formula, symmetry, case, functional, highest principal refractive index at 1310 nm
SiTe2, I-42d, -, "r2SCAN with the gap of HSE06, with independent particles", 3.15
MgB9N, R-3m, -, "r2SCAN with the gap of HSE06, with independent particles", 2.71
LaCuTe2, P21/c, -, "r2SCAN with the gap of HSE06, with independent particles", 3.48
SrMg2N2, P-3m1, "gap: own, wavelength: 1310, height: 262", "r2SCAN, with independent particles", 2.40
CuCd2InS4, Cm, -, "r2SCAN with the gap of HSE06, with independent particles", 2.62
Be2(BO3)F, R-3c, -, "r2SCAN with the gap of HSE06, with independent particles", 1.50
NaAs, P21/c, -, "r2SCAN with the gap of HSE06, with independent particles", 3.32
ZnCN2, P42/mmc, -, "r2SCAN with the gap of HSE06, with independent particles", 1.76
ScInTe3, Cmc21, -, "r2SCAN with the gap of HSE06, with independent particles", 3.29
Ge4Te3S, R3m, -, "r2SCAN with the gap of HSE06, with independent particles", 5.85
CuAlSeS, I212121, -, "r2SCAN with the gap of HSE06, with independent particles", 2.46
KCdGeAs2, P-1, -, "r2SCAN with the gap of HSE06, with independent particles", 3.29
CdI2-type silicon(IV) sulfide, -, -, "r2SCAN with the gap of HSE06, with independent particles", 2.72
chalcopyrite silver gallium diselenide, -, -, "r2SCAN with the gap of HSE06, with independent particles", 2.75